Simulation summary

We ran transition-state theory on r²SCAN+rVV10 on the etch step (*O)SiF3 + CF3(g) → *O• + SiF3(CF3)(g) (CF3• breaking the last Si-O back bond, from the Si side; once the site has reacted with 2 HF) on F-terminated α-cristobalite SiO2(101) (4.9 F nm⁻²) (1.63 nm² cell) (remark: this method missed its lab check on barriers; a lower path may exist; semilocal DFT tends to lower or remove radicals' barriers; the products lie above the transition state) and found that its log₁₀ of the barrier-crossing rate (s⁻¹ per free site) from the gas phase at 25 °C and 1 Torr is -38.6, its log₁₀ of the barrier-crossing rate (s⁻¹ per free site) from the gas phase at 250 °C and 1 Torr is -21.3, its log₁₀ of the barrier-crossing rate (s⁻¹ per free site) from the gas phase at 600 °C and 1 Torr is -11.9, its decadic logarithm of the barrier-crossing rate constant in s⁻¹ from the adsorbed state at 25 °C is -30.3 and its decadic logarithm of the barrier-crossing rate constant in s⁻¹ from the adsorbed state at 250 °C is -12.2.